Formula, Symmetry, Functional, E_f [eV atom⁻¹]
Ru2VO6, #136, HSE06 hybrid DFT, -1.4